Simulation summary

With DFT-PBEsol, we obtain for LaRh2Zn3 [P6/mmm] (+2% uniaxial strain along [1-100]) a DOS within ~0.2 eV of EF of 0.515 states/eV per atom, an E_strain of 1.504 meV/atom and a uniaxial stress σ (positive in tension) of 1.429 GPa.
Calculations on tetragonal Ag₄Pd₄Ge [#139] with rev-vdW-DF2 yield a DOS within ~0.2 eV of EF of 0.404 states/eV per atom.
With r2SCAN+SOC, we obtain for trigonal SnMoS₃Te [#156] (remark: doubtful) a DOS within ~0.2 eV of EF of 0.323 states/eV per atom.
Calculations on tetragonal VTiCN [#109] with DFT (r2SCAN) yield a DOS within ~0.2 eV of EF of 0.483 states/eV per atom.
Calculations on CaZnPN [P4/nmm] (on the lattice of CaNiPN) with hybrid DFT (HSE06) yield a DOS within ~0.2 eV of EF of 0.091 states/eV per atom.
With optB86b-vdW, we obtain for rock-salt ScS [Fm-3m] (-2.25% uniaxial strain along [001]) a DOS within ~0.2 eV of EF of 0.515 states/eV per atom, an average vF of 7.348 10⁵ m/s, an E_strain of 8.339 meV/atom and a uniaxial stress σ (positive in tension) of -6.821 GPa.
Calculations on tetragonal Mg₃TiRh₄ [#123] with hybrid DFT (HSE06) yield a DOS within ~0.2 eV of EF of 0.293 states/eV per atom.
Calculations on MgRh2NiC [P4/mmm] with rev-vdW-DF2 yield a DOS within ~0.2 eV of EF of 0.288 states/eV per atom.